Simulation summary

| Compound | Space group | Theory | Room-temperature resistivity [μΩ cm] |
|---|---|---|---|
| ThCo2B2N | I4/mmm | DFT-r2SCAN | 22.4 |
| LaLiSb$_{2}$ | I4/mmm, #139 | DFT-PBEsol | 36.9 |
| In$_{2}$Y | Cmmm, #65 | DFT-PBEsol | 23.9 |
| In$_{5}$LaRh | P4/mmm, #123 | DFT-PBEsol | 12.7 |
| Ga$_{5}$Lu$_{3}$Ni | P$\bar{6}$2m, #189 | DFT-PBEsol | 25.4 |
| Al$_{2}$Ba$_{3}$Si$_{2}$ | Immm, #71 | DFT-r2SCAN | 88.2 |
| B2 thorium monoselenide | - | DFT-r2SCAN | 5.8 |
| Cl$_{4}$Lu$_{4}$NP | P$\bar{3}$m1, #164 | DFT-r2SCAN | 48.4 |